{"compound": "In3ZnAu12", "space_group": "Pmm2", "method": "r²SCAN", "density [g/cc]": 16.01, "energy above the convex hull of competing phases [meV/atom]": 14, "cohesive energy per atom [eV per atom]": 3.24, "D(EF) [per eV per atom]": 0.31}